DFT results

According to PBEsol+SOC, La3AlC in Pm-3m (-3% biaxial strain in the (001) plane) (remark: doubtful: the k-mesh, or the interpolation on it, may be too coarse) has a DOS within ~0.2 eV of E$_{F}$ of 0.741 states/eV per atom.
According to DFT (PBEsol), Mg1 Nb1 O6 Ta1 in P$\bar{4}$2$_{1}$m, tetragonal (-2.4% biaxial strain in the (001) plane) has a unit-cell parameter a of 4.613 Å, a c of 9.319 Å, a ρ$_{calc}$ of 6.602 g cm⁻³, an avg. NN distance r$_{NN}$ of 1.969 Å, a smallest first-neighbour distance of niobium of 1.953 Å and a largest Nb–ligand distance in the first coordination shell of 1.989 Å.
According to rVV10, Cr1 Mo1 Se6 in Pm, monoclinic (at 4.5 GPa) has a largest Cr–ligand distance in the first coordination shell of 2.303 Å and a relative volume change of -16.31 %.
According to DFT (PBEsol), Ga1 Mg1 O4 Sc1 in Imma, orthorhombic has a θ$_{D}$ from the mean sound velocity of 606.1 K.
According to DFT (PBE), In2AlN2P in Pm (remark: doubtful: it includes the strain energy of another functional's geometry) has an E$_{form}$ of -0.1 eV per atom.
According to DFT (PBEsol), KLaHfNbO6 in F-43m (at 3 GPa) has a DOS within ~0.2 eV of E$_{F}$ of 0.240 states/eV per atom.
According to r2SCAN meta-GGA, Ag1 N1 O3 in R$\bar{3}$c, rhombohedral (on the lattice of NaNO3) has an avg. NN distance r$_{NN}$ of 1.483 Å and an average Ag-site bond length (6 nearest neighbors) of 2.363 Å.
At the MACE-MPA-0 (machine-learned potential) level, Fe2 Mn1 in C2/m, monoclinic (-0.8% biaxial strain in the (010) plane) shows an elastic strain energy of 1.137 meV/atom and a ⟨σ$_{∥}$⟩ (tension positive) of -2.259 GPa.
According to DFT-LDA, Al8 La1 Mn4 in I4/mmm, tetragonal (-2.25% biaxial strain in the (001) plane) has a calculated bandgap of 0.0 eV.
At the PET-MAD-S 1.6 (machine-learned potential) level, Al3 Ga1 In1 P5 in Imm2, orthorhombic shows an E$_{form}$ of -0.6 eV per atom.
According to SevenNet-l3i5 (machine-learned potential), Ca2ScNbO6 in P4/mmm has an E$_{form}$ of -2.9 eV per atom.
According to PET-OMAD-S (machine-learned potential), Ag1 Cu3 O2 in Cmce, orthorhombic (+1% biaxial strain in the (001) plane) has an elastic strain energy of 0.305 meV/atom and a ⟨σ$_{∥}$⟩ (tension positive) of 0.315 GPa.